r2SCAN+rVV10 gives hexagonal Pd2Si a cohesive energy of 5.26 eV per atom.